Simulation summary

| formula | space group | case | method | calculated largest energy gap near the Fermi level [eV] | calculated HOMO-LUMO gap [eV] |
|---|---|---|---|---|---|
| Na2GeO3 | Cm | neutral O self-interstitial, supercell size: 36 atoms | GAM | 2.333 | 2.333 |